When Ni2CuBi4 (Cmcm) is calculated with r2SCAN+rVV10, the nearest neighbours (Ni–Cu) is 2.42 Å and the nearest neighbours (Ni–Bi) is 2.65 Å.